Al3Rh2 (P-3m1)
functional: PET-OMat-S (machine-learned potential)
lowest optical phonon frequency at Γ (imaginary shown as negative): 160.6 1/cm